DFT results

When the reaction Mo(PhMe)2* → Mo(PhMe)* + PhMe* on Mo(110) is calculated with r2SCAN+rVV10//rev-vdW-DF2 (remark: the same calculation in rev-vdW-DF2 missed its lab check; the path may rise further; only an estimate, as no saddle converged), the ETS − EIS, with the adsorbed reactant as initial state is 1.13 eV and the TS energy vs. gas-phase reactant is -1.21 eV. We ran RPBE//rev-vdW-DF2 on splitting of chemisorbed SiHCl2 into adsorbed SiCl2 and a hydrogen adatom on Si-terminated NbSi2(10-12) and found that its ETS − EIS, with the adsorbed reactant as initial state is 0.33 eV. We ran RPBE//rev-vdW-DF2 on the reaction Ta(HN(CH3)2)(N(CH3)2)2N* → Ta(N(CH3)2)2N* + HN(CH3)2* on N-terminated ε-TaN(10-11) and found that its ETS − EIS, with the adsorbed reactant as initial state is 0.41 eV. We ran RPBE//rev-vdW-DF2 on hydrogen transfer from adsorbed CH2NH to the Si-terminated TiSi(210) surface (b < c < a setting) to form adsorbed CHNH and found that its ETS − EIS, with the adsorbed reactant as initial state is 0.70 eV and its TS energy vs. gas-phase reactant is -0.07 eV. When the reaction SiCl4* → SiCl3* + Cl* on Si/Ti-terminated C54-TiSi2(131) (axes a < b < c) is calculated with RPBE//rev-vdW-DF2 (remark: the reactant is unbound in this method, so this means little), the ETS − EIS, with the adsorbed reactant as initial state is 0.20 eV. We ran optB88-vdW//rev-vdW-DF2 on the reaction SiHCl3* → SiHCl2* + Cl* on Ir(111) (remark: the same calculation in rev-vdW-DF2 missed its lab check; it probably has a faster way to split; the saddle is mainly another motion than the bond's breaking) and found that its ETS − EIS, with the adsorbed reactant as initial state is 0.60 eV and its TS energy vs. gas-phase reactant is 0.03 eV. When the reaction CHCHCCHCHC* → CHCCHCHC* + CH* on Co(0001) is calculated with rev-vdW-DF2 (remark: this method missed its lab check), the ETS − EIS, with the adsorbed reactant as initial state is 0.91 eV. We ran rev-vdW-DF2 on SiH2CH3_ad → SiHCH3_ad + H_ad on PtSi (011) (Si-terminated, axes b < a < c) (remark: this method missed its lab check) and found that its ETS − EIS, with the adsorbed reactant as initial state is 0.65 eV. When the surface reaction Al(C2H5)F_ads → AlF_ads + C2H5_ads on Al3Ta(110), Al termination is calculated with r2SCAN+rVV10//rev-vdW-DF2 (remark: the same calculation in rev-vdW-DF2 missed its lab check; the saddle has no imaginary mode on a rigid slab; the saddle is mainly another motion than the bond's breaking), the ETS − EIS, with the adsorbed reactant as initial state is 1.13 eV. We ran optB88-vdW//rev-vdW-DF2 on the reaction Ru(C2H5)Cp(CO)2* → Ru(CH3CH)Cp(CO)2* + H* on Ru(0001) precovered with 10.1 O per nm² (1.59 nm² cell) (remark: the same calculation in rev-vdW-DF2 missed its lab check on clean surfaces' barriers; the barrier may be too high, as the path starts above the reactants' lowest state) and found that its ETS − EIS, with the adsorbed reactant as initial state is 1.32 eV, its TS energy vs. gas-phase reactant is 0.15 eV and its difference in gas-referenced transition-state energy between the covered and clean surfaces (covered − clean) is 2.45 eV. We ran rev-vdW-DF2 on C2H4* → CH2CH* + H* on Al/Ni-terminated NiAl(110) (remark: this method missed its lab check) and found that its ETS − EIS, with the adsorbed reactant as initial state is 0.90 eV and its TS energy vs. gas-phase reactant is 0.40 eV. When the reaction Al(CH3)3* → Al(CH3)2* + CH3* on Al-terminated θ-CuAl2(001) precovered with 1.6 hfac per nm² (1.83 nm² cell, hfac: hexafluoroacetylacetonate) is calculated with optB88-vdW//rev-vdW-DF2 (remark: the same calculation in rev-vdW-DF2 missed its lab check on clean surfaces' barriers; the surface itself rearranges; the barrier may be far too high, as the path may not begin at the reactant's lowest pose; the layer rearranges into a higher form than its reference, and a lower one may exist), the ETS − EIS, with the adsorbed reactant as initial state is 0.36 eV. When SiI* → I* + Si* on Co/Si-terminated CoSi(100) is calculated with r2SCAN+rVV10//rev-vdW-DF2 (remark: the same calculation in rev-vdW-DF2 missed its lab check; the slab's lower magnetic state isn't used), the ETS − EIS, with the adsorbed reactant as initial state is 0.20 eV. When the reaction CH3NH* → CH2NH* + H* on Al-terminated Al3Ti(110) is calculated with RPBE//rev-vdW-DF2, the ETS − EIS, with the adsorbed reactant as initial state is 1.73 eV. When the reaction CH3CH2C* → CH3CHC* + H* on Si-terminated NiSi2(111) is calculated with RPBE//rev-vdW-DF2, the ETS − EIS, with the adsorbed reactant as initial state is 0.89 eV. We ran RPBE//rev-vdW-DF2 on the reaction CNH2* → NH2* + C* on Hf/N-terminated HfN(100) (remark: the program warned about an electronic state) and found that its ETS − EIS, with the adsorbed reactant as initial state is 0.48 eV.